Simulation summary

A Mg–Zr defect pair (Mg_In–Zr_In) in bixbyite In2O3 (charge +1, spin 1/2, on the In site with 6 O at a mean 2.18 Å and the In site with 6 O at a mean 2.19 Å, about C1 symmetry, nucleus: In with 6 O at 2.12 to 2.29 Å, 2.29 Å from the atom with the most spin) was studied in HSE06 (remark: the isotropic part lacks core polarization), where its isotropic hyperfine coupling constant a_iso for ¹¹⁵In equals -50.1 MHz and its axial component of the ¹¹⁵In hyperfine tensor, (A∥ − a_iso)/2 equals -2.27 MHz.